Calculated properties

Calculations on an In atom (neighbours O at 2.09, 2.09, 2.11, 2.18 and 2.24 Å; nearest metal In at 3.10 Å; 7.96 Å from the defect) at an O vacancy holding one H (charge 0; as H on metal; the missing O was bonded to 2 In, 1 Ga and 1 Zn; nearest metals Ga at 1.8 Å, Zn at 1.8 Å, In at 2.3 Å, In at 3.5 Å and In at 3.6 Å) in a-InGaZnO4 (cooling rate 270 K/ps) with HSE06 on r²SCAN geometries (remark: not checked against measurements; a learned potential made the glass; this method's Ga and In couplings were 30 to 70% too small in two measured radicals; the isotropic part lacks core polarization; this form is never the stable one in HSE06) yield an isotropic part of the ¹¹⁵In hyperfine tensor of 38.8 MHz, a ¹¹⁵In hyperfine interaction along the principal axis of weakest coupling of 36.7 MHz, a ¹¹⁵In hyperfine coupling tensor principal component (intermediate in magnitude) of 36.9 MHz and a ¹¹⁵In hyperfine interaction along the principal axis of strongest coupling of 42.9 MHz.